Computed values

formula & space group & functional & remark & result \\
\hline
Rh₆Be₅As & No. 65 & DFT (r2SCAN) & - & dip position in the reflection spectrum 580 nm; dip reflectivity R_dip 45 % \\
Y₃PtGe₃ & No. 12 & DFT (r2SCAN) & metallic, and in good metals electrons carry most of the heat & K/G 1.66; compressional wave velocity 4.82 km/s; sound velocity v_T (shear mode) 2.79 km/s; Debye velocity 3.09 km/s; Debye temperature T_D 332 K; minimum lattice thermal conductivity κ_min 0.75 W/mK \\